First-principles data

formula, system, method, shortest distance from the molecule's Cl to the surface's W [Å], shortest distance from the molecule's Hf to the surface's W [Å], height of the precursor's Hf above the undisturbed layer's top heavy atom [Å], net Bader charge of the adsorbed molecule [e]
clean W(110), "HfCl4 adsorbed on a full inhibitor layer of C6H6 (bound by C6H6 → C6H5* + ½ H2; 2.7 per nm²), less one molecule per cell,, 1.48 nm² cell", r²SCAN+rVV10, 2.58, 2.66, 0.1, -0.69